ZnIn2 (space group I4/mcm)
functional: AM05
volume: 21.6 Å³ per atom